Simulation summary

SnIrRuSc (F-43m, cubic) | r2SCAN | absorptive part of the interband relative permittivity at 3 eV 15 | absorptive part of the interband relative permittivity at 5 eV 13
YPS (P4/nmm) | r2SCAN | absorptive part of the interband relative permittivity at 3 eV 3.9 | absorptive part of the interband relative permittivity at 5 eV 10
LaZn3Ge (Cmcm) | r2SCAN | absorptive part of the interband relative permittivity at 3 eV 16 | absorptive part of the interband relative permittivity at 5 eV 8.2
SrNi2Ga3 (Cmcm) | r2SCAN | absorptive part of the interband relative permittivity at 0.5 eV 84 | absorptive part of the interband relative permittivity at 0.75 eV 39 | absorptive part of the interband relative permittivity at 1 eV 20 | absorptive part of the interband relative permittivity at 1.25 eV 16 | absorptive part of the interband relative permittivity at 1.5 eV 16 | absorptive part of the interband relative permittivity at 2 eV 15
NbHf<sub>2</sub>Te (P4/mmm, tetragonal) | r2SCAN | absorptive part of the interband relative permittivity at 0.5 eV 35 | absorptive part of the interband relative permittivity at 0.75 eV 34 | absorptive part of the interband relative permittivity at 1 eV 37 | absorptive part of the interband relative permittivity at 1.25 eV 37 | absorptive part of the interband relative permittivity at 1.5 eV 29 | absorptive part of the interband relative permittivity at 2 eV 21
GaCrY<sub>2</sub>C (P4/mmm, tetragonal) | r2SCAN | absorptive part of the interband relative permittivity at 0.5 eV 21 | absorptive part of the interband relative permittivity at 0.75 eV 20 | absorptive part of the interband relative permittivity at 1 eV 28 | absorptive part of the interband relative permittivity at 1.25 eV 17 | absorptive part of the interband relative permittivity at 1.5 eV 18 | absorptive part of the interband relative permittivity at 2 eV 19
Sn<sub>2</sub>PdSc<sub>6</sub> (P-62m, hexagonal) | r2SCAN | absorptive part of the interband relative permittivity at 0.5 eV 39 | absorptive part of the interband relative permittivity at 0.75 eV 30 | absorptive part of the interband relative permittivity at 1 eV 30 | absorptive part of the interband relative permittivity at 1.25 eV 25 | absorptive part of the interband relative permittivity at 1.5 eV 17 | absorptive part of the interband relative permittivity at 2 eV 10
IrS4 (P21/c) | r2SCAN+rVV10 | absorptive part of the interband relative permittivity at 0.5 eV 21 | absorptive part of the interband relative permittivity at 0.75 eV 18 | absorptive part of the interband relative permittivity at 1 eV 7.5 | absorptive part of the interband relative permittivity at 1.25 eV 4.0 | absorptive part of the interband relative permittivity at 1.5 eV 3.6 | absorptive part of the interband relative permittivity at 2 eV 5.0